DFT results

We ran r2SCAN+rVV10 on the Sr-Pd-Bi compound SrPdBi (space group No. 109) and found that its L* is 71, its CIELAB a* (+ red, − green) is 3, its CIELAB b* (+ yellow, − blue) is 3 and its C* (CIELAB color) is 4.
When the La-Y-Co-Sn compound La2YCoSn (space group No. 123) is calculated with r2SCAN meta-GGA, the L* is 74, the CIELAB a* (+ red, − green) is 1, the CIELAB b* (+ yellow, − blue) is 1 and the C* (CIELAB color) is 1.
When ScFeNiSi2 (scandium iron nickel silicide) (space group No. 119) is calculated with r2SCAN meta-GGA, the n(Si 3p) per atom summed over filled states is 3.2 and the centroid of the occupied Si 3p PDOS (E_F = 0) is -3.79 eV.
We ran r2SCAN meta-GGA on TlPbIrO4 (thallium lead iridium oxide) (space group No. 74) and found that its opaque-surface solar absorptance α_sol is 64 %, its daylight transmittance of a 10 nm film is 72 %, its hyperbolic window width is 0.03 eV and its average interband dielectric loss factor ε″ over the 800–2500 nm band is 18.
When the Ti-Pd-Sn compound TiPd14Sn (space group No. 123) is calculated with HSE06 hybrid DFT, the computed band gap is 0.00 eV.
We ran r2SCAN meta-GGA on LiPu4F10 (lithium plutonium fluoride) (space group No. 2) and found that its DOS at E_F with SOC is 0.83 per eV per atom.
We ran r2SCAN meta-GGA on the Rh-In-Sn compound Rh2InSn2 (space group No. 59) and found that its R(450 nm) is 49 %, its R(550 nm) is 51 %, its R(633 nm) is 51 % and its R(650 nm) is 52 %.
When the W-Mo-Al compound WMo14Al (space group No. 123) is calculated with r2SCAN meta-GGA, the average interband dielectric loss factor ε″ over the 800–2500 nm band is 59.
When PtInBi (space group F-43m) is calculated with r2SCAN meta-GGA, the NN Pt–Bi separation is 2.87 Å and the NN Pt–In separation is 2.87 Å.
We ran r2SCAN meta-GGA on SrCaZn2Ge2 (strontium calcium zinc germanide) (space group No. 164) and found that its real permittivity ε′ at 633 nm is 13 and its ε″(633 nm) is 31.
We ran HSE06 hybrid DFT on KHg2RuBr8 (space group P-1) and found that its largest sphere-integrated Ru moment magnitude is 0.80 μB.
When CsMn(HSO4)(SO4)·2H2O (space group No. 1) is calculated with r2SCAN+U shifted to the HSE06 gap, the threshold energy for direct absorption of 1 per micrometer is 7.44 eV, the computed absorption edge offset above E_g is 1.81 eV, the threshold energy for direct absorption of 10 per micrometer is 8.01 eV, the direct absorption coefficient at 589 nm is 0.00 per μm and the theoretical maximum power conversion efficiency of a 0.5 μm thick solar cell from direct absorption is 0.0 %.